{"compound": "Ca2VO4Br", "space_group": "Pbcm", "method": "DFT-r2SCAN", "vanadium 3d occupation number per atom": 3.0, "centre of gravity of the occupied V 3d states with respect to the top of the valence band [eV]": -3.79, "oxygen 2p occupation number per atom": 5.0, "centre of gravity of the occupied O 2p states with respect to the top of the valence band [eV]": -2.69, "bromine 4p occupation number per atom": 5.7, "centre of gravity of the occupied Br 4p states with respect to the top of the valence band [eV]": -1.33}
{"compound": "NpIBrF", "space_group": "R3m", "method": "r2SCAN+rVV10", "neptunium 6d occupation number per atom": 1.3, "centre of gravity of the occupied Np 6d states with respect to the top of the valence band [eV]": -4.03, "neptunium 5f occupation number per atom": 4.2, "centre of gravity of the occupied Np 5f states with respect to the top of the valence band [eV]": -0.14, "iodine 5p occupation number per atom": 5.2, "centre of gravity of the occupied I 5p states with respect to the top of the valence band [eV]": -2.16}
{"compound": "CaPbMo2O8", "space_group": "P-3m1", "method": "DFT-r2SCAN", "oxygen 2p occupation number per atom": 4.8, "centre of gravity of the occupied O 2p states with respect to the top of the valence band [eV]": -2.03}
{"compound": "Pd3Au2In8", "space_group": "Cmmm", "method": "DFT-r2SCAN", "palladium 4d occupation number per atom": 9.4, "normalized first moment of the occupied Pd 4d projected density of states about EF [eV]": -3.44, "gold 5d occupation number per atom": 9.5, "normalized first moment of the occupied Au 5d projected density of states about EF [eV]": -5.45, "indium 5s occupation number per atom": 1.1, "normalized first moment of the occupied In 5s projected density of states about EF [eV]": -5.96}